Computed values

formula  space group  case  functional  remark  result
CdHg3Se2Te2  R3m  (11-20)-oriented surface, 6.7 Å slab  BEEF-vdW  doubtful: it includes the strain energy of another functional's geometry  specific surface energy 0.19 J/m2
Ba2MgO6Pt  Fm-3m  neutral oxygen vacancy defect, periodic cell with 30 atoms  DFT (r2SCAN)  -  average outward movement of the atoms coordinating the defect site 0.105 Å; maximum host-atom displacement 0.171 Å
Co2Pt  P-3m1  -  DFT-PBEsol  -  lattice parameter a 2.613 Å; lattice parameter c 6.224 Å
GaPRb  C2/m  (010)-oriented surface, 5.9 Å slab  DFT (r2SCAN)  -  ionization potential 2.67 eV
GeN2SiV4  P-6m2  neutral vanadium vacancy defect (site 2 of 2), 32-atom supercell, elemental reference states  PET-MAD-S 1.6 (machine-learned potential)  -  energy of formation 0.85 eV
Cu2MgO6Zn3  P31m  -  DFT (r2SCAN)  -  formation energy from the elements -1.43 eV per atom
Cd3S2Se  Fdd2  tellurium substituting for selenium, 1 of 4 replaced  hybrid DFT (HSE06)  doubtful: it includes the strain energy of another functional's geometry  energy of substitution 0.50 eV
CoNi3Pt2  P-3m1  (10-10)-oriented surface, 4.6 Å slab  DFT (LDA)  -  work function 5.16 eV